[NbO(C₂H₃O₂)(OH)₃(H₂O)]− in water, distorted octahedral, singlet, ligand bound by 1 carboxyl O; ligand, in any protonation state: acetate by ωB97M-V/SMD//B3LYP-D4 with no outer waters => IAO charge on Nb 1.79 e, intrinsic atomic orbital charge on the acetate ligand -0.62 e, IAO atomic charge of the oxido ligand -0.74 e, IAO group charge averaged over the hydroxide ligands -0.48 e, net IAO charge on the coordinated water molecule 0.01 e, IAO partial charge of the most positively charged hydrogen atom 0.413 e
[NbOF₃(OH)(H₂O)]− in water, six-coordinate, distorted octahedral, singlet spin state by ωB97M-V/SMD//B3LYP-D4 with no outer waters => IAO charge on Nb 1.92 e, mean IAO charge of the coordinated fluorine atoms -0.61 e, IAO atomic charge of the oxido ligand -0.74 e, intrinsic atomic orbital (IAO) charge of the hydroxo ligand -0.46 e, net IAO charge on the coordinated water molecule 0.10 e, IAO partial charge of the most positively charged hydrogen atom 0.428 e